Li2MnGe2 (lithium manganese germanide) [#74] | DFT-PBE | lattice constant a: 4.126 Å | lattice parameter b: 4.141 Å | lattice constant c: 18.98 Å
Rb2NiTe2 (rubidium nickel telluride) [#71], -1% [010] uniaxial strain | MACE-MPA-0 (machine-learned potential) | V/N: 34.7 Å3/atom
CaPbTi2O6 (calcium lead titanium oxide) [#44] | DFT-PBEsol | V/N: 11.6 Å3/atom
Nb2TiCrN4 [P2/m], on the lattice of Hf2TiCrN4 | DFT-PBE | computed bandgap energy: 0.00 eV
Ti-Li compound TiLi3 [#221] | MACE-MPA-0 (machine-learned potential) (remark: without LO-TO splitting) | highest phonon wavenumber at q = 0 (without LO–TO splitting): 338 cm-1
Ti-W-Mo-Ni compound TiWMoNi [#216] | PW91 | N(E) within ~0.2 eV of EF: 1.269 states/eV per atom | average Fermi velocity: 2.584 10⁵ m/s
PtNiSi2 (platinum nickel silicide) [#31] | PET-OMAD-S (machine-learned potential) | V/N: 13.4 Å3/atom
Cd2S2SeZn [#44], -2.4% biaxial strain parallel to (010), zero out-of-plane strain | DFT-PBE (remark: doubtful) | relative permittivity εr (electronic contribution, averaged over directions): 6.634 | mean long-wavelength refractive index: 2.576
AsNb2P [#44], +1.6% biaxial strain parallel to (001), zero out-of-plane strain | vdW-DF-C09 (remark: doubtful) | N(E) within ~0.2 eV of EF: 0.188 states/eV per atom | average Fermi velocity: 3.029 10⁵ m/s
HgSe2 [Pa-3] | DFT (LDA) | V/N: 24.3 Å3/atom
wurtzite CdS [P63mc] | HSE06@PBE | computed bandgap energy: 2.13 eV; vs experiment: band gap 2.42 eV (hexagonal)
HfNbN2 (hafnium niobium nitride) [#187] | DFT-PBEsol (remark: without LO-TO splitting) | highest phonon wavenumber at q = 0 (without LO–TO splitting): 647 cm-1